First-principles data

Hf2TiSiC4 [P3m1], (11-20) surface, 6.8 Å film by HISS => computed band gap 1.6 eV